| Compound | Symmetry | System | Method | Remark | Result |
|---|---|---|---|---|---|
| Al4PAs2Sb(010) | Cm | 6.1 Å thick film | LDA | doubtful: it includes the strain energy of another functional's geometry | surface energy per unit area 0.88 J/m² |
| InGa3Se3S | P3m1 | Ga_i^{0} center, relative to the pure elements, supercell of 32 atoms | PBE+D3(BJ) | - | ΔEf 1.51 eV |
| Ta2NbSi6 | C222 | - | BLYP | doubtful: it includes the strain energy of another functional's geometry | heat of formation -0.14 eV atom⁻¹ |
| intermetallic Ru5Pt | Pmmn | - | GGA-PBEsol | - | B0 339 GPa |